Simulation summary

Ge-H bond oxidation by aqueous HO2⁻ (SiGe cluster model Ge(SiH3)2(OH)-H), single-step oxidation in 1 M etchant, 3 extra water molecules treated explicitly by LC-ωPBE-D3(BJ)/SMD//B3LYP-D4 (remark: this method missed its lab check; ωB97M-V's barriers for Ge and SiGe are far above those from measured etch rates) => Gibbs free energy of activation ΔG‡ at 25 °C for the greatest climb from the reactants or any previously reached minimum 138.7 kJ mol⁻¹, log10(k_Eyring/s⁻¹) per bond at 25 °C with 1 mol/L etchant -11.5
Si–Ge bond cleavage in SiH(GeH3)(OH)-GeH3 (a cluster model of SiGe) by aqueous F⁻ in the presence of NH4⁺, associative mechanism, 3 additional explicit waters, preformed etchant complex at 1 mol/L by LC-ωPBE-D3(BJ)/SMD//B3LYP-D4 (remark: this method missed its lab check; ωB97M-V's barriers for Ge and SiGe are far above those from measured etch rates) => Gibbs free energy of activation ΔG‡ at 25 °C for the greatest climb from the reactants or any previously reached minimum 67.1 kJ mol⁻¹, log10 of the pseudo-first-order Eyring rate constant per bond in s⁻¹ at 25 °C and 1 mol/L preassociated etchant 1.0
Ge–Si bond cleavage in Ge(OH)3-SiH3 (SiGe cluster model) by HF2⁻ and NH4⁺ in aqueous solution, 3 additional explicit water molecules, 1 M preassociated etchant, alternative associative pathway, not the lowest path found by PBE0-D3(BJ)/SMD//B3LYP-D4 (remark: this method missed its lab check; ωB97M-V's barriers for Ge and SiGe are far above those from measured etch rates) => Gibbs free energy of activation ΔG‡ at 25 °C for the greatest climb from the reactants or any previously reached minimum 160.2 kJ mol⁻¹
Ga–O scission reaction between HF and a water-solvated gallium silicate cluster (Ga(OH)2(H2O)-OSi(OH)3), microsolvated by 3 extra waters, 1 mol/L etchant, metal binds the entering ligand first by ωB97M-V/SMD//B3LYP-D4 (remark: this method missed its lab check; the metal has fewer neighbors than in many solids, so may react far more easily than its film; the metal may hold too few waters; ωB97M-V's barriers on metals are below measured ones; forms with a further bridge, which can be much lower, were left out) => Gibbs free energy of activation ΔG‡ at 25 °C for the greatest climb from the reactants or any previously reached minimum 29.9 kJ mol⁻¹, log10(k_Eyring/s⁻¹) per bond at 25 °C with 1 mol/L etchant 7.6